DFT results

[r²SCAN] Ca5Ag4Ga (P4/mmm): hyperbolic window width = 0.00 eV, mean ε2 over 800–2500 nm (interband only, no Drude term) = 18
[r²SCAN] Sr2Cu4InGe3 (P-4m2): hyperbolic window width = 0.00 eV, mean ε2 over 800–2500 nm (interband only, no Drude term) = 27
[r²SCAN] Ca2Cu15Ag2 (R-3m): hyperbolic window width = 0.00 eV, mean ε2 over 800–2500 nm (interband only, no Drude term) = 30
[r²SCAN] La3RuTl (P63/m): hyperbolic window width = 0.00 eV, mean ε2 over 800–2500 nm (interband only, no Drude term) = 48
[r²SCAN] Sc4RhAgAu2 (R-3m): hyperbolic window width = 0.00 eV, mean ε2 over 800–2500 nm (interband only, no Drude term) = 20
[r²SCAN] LaAu5In (P4/nmm): hyperbolic window width = 0.00 eV, mean ε2 over 800–2500 nm (interband only, no Drude term) = 36
[r²SCAN] Sr6PdPt2 (P-31m): hyperbolic window width = 0.00 eV, mean ε2 over 800–2500 nm (interband only, no Drude term) = 24
[r²SCAN] Gd2FeCo2 (Immm): hyperbolic window width = 0.00 eV, mean ε2 over 800–2500 nm (interband only, no Drude term) = 36
[r²SCAN] La2Rh4Ga3Ge (P-4m2): hyperbolic window width = 0.00 eV, mean ε2 over 800–2500 nm (interband only, no Drude term) = 40
[r²SCAN] Cu6AuAl2 (P-1): hyperbolic window width = 0.00 eV, mean ε2 over 800–2500 nm (interband only, no Drude term) = 26
[r²SCAN] PtGe (C2/m): hyperbolic window width = 0.00 eV, mean ε2 over 800–2500 nm (interband only, no Drude term) = 36
[r²SCAN] Ba2MgPt4Ge3 (P-4m2): hyperbolic window width = 0.00 eV, mean ε2 over 800–2500 nm (interband only, no Drude term) = 29
[r²SCAN] ScZr2Zn (Immm): hyperbolic window width = 0.00 eV, mean ε2 over 800–2500 nm (interband only, no Drude term) = 35
[r²SCAN] CaRhCu (Imma): hyperbolic window width = 0.00 eV, mean ε2 over 800–2500 nm (interband only, no Drude term) = 38
[r²SCAN] Ca2Au5Zn5 (Pmmm): hyperbolic window width = 0.00 eV, mean ε2 over 800–2500 nm (interband only, no Drude term) = 32
[r²SCAN] Sr2RhIr3Ge4 (P-4m2): hyperbolic window width = 0.00 eV, mean ε2 over 800–2500 nm (interband only, no Drude term) = 42
[r²SCAN] Pd3Au5 (Cmmm): hyperbolic window width = 0.00 eV, mean ε2 over 800–2500 nm (interband only, no Drude term) = 20
[r²SCAN] Au6In2Si (R-3m): hyperbolic window width = 0.00 eV, mean ε2 over 800–2500 nm (interband only, no Drude term) = 54
[r²SCAN] MgInSn2 (P4/mmm): hyperbolic window width = 0.00 eV, mean ε2 over 800–2500 nm (interband only, no Drude term) = 51
[r²SCAN+rVV10] Bi3In3S8 (R-3m): hyperbolic window width = 0.00 eV, mean ε2 over 800–2500 nm (interband only, no Drude term) = 3.5
[r²SCAN] SrMg11 (I41/amd): hyperbolic window width = 0.00 eV, mean ε2 over 800–2500 nm (interband only, no Drude term) = 85
[r²SCAN] BaNi3Au2 (P6/mmm): hyperbolic window width = 0.00 eV, mean ε2 over 800–2500 nm (interband only, no Drude term) = 30
[r²SCAN] Sc2Ni2Ga (C2/c): hyperbolic window width = 0.00 eV, mean ε2 over 800–2500 nm (interband only, no Drude term) = 40
[r²SCAN] Pt2ZnAl (P4/mmm): hyperbolic window width = 0.00 eV, mean ε2 over 800–2500 nm (interband only, no Drude term) = 11